DFT results

- an O vacancy in amorphous In-Ga-Zn oxide (In:Ga:Zn = 5:1:6), 162-atom sample no. 6: DD-PBE0 (remark: a learned potential made the glass; not checked against measurements) long-range migration barrier from the deepest site (charge +2) 1.00 eV
- one-atom-thick Ru film lattice-matched to Mo(110): RPBE (remark: the added element's arrangement is assumed) work function 4.26 eV